Computed values

Compound & Space group & Case & Method & Remark & Result \\
\hline
plumbous iodide & Cmce & 2D slab, layer count 3 & rSCAN & - & effective mass of electrons 0.26 m_e \\
Sn$_{2}$Si$_{3}$CGe$_{4}$(010) slab & Cm & 3.9 Å thick layer & PBE & - & EA 4.24 eV \\
InGa$_{3}$Se$_{2}$S$_{2}$ & P3m1 & - & LDA & - & enthalpy of formation -0.61 eV atom⁻¹ \\
In3AlP4 & Pmm2 & neutral Al vacancy, 32-atom cell & PBE & doubtful: the moment doesn't fit the electron count, so bands are partly filled on this k-mesh & total spin moment m$_{s}$ of the cell 1.889 μB; highest spin moment of any atom 0.194 μB \\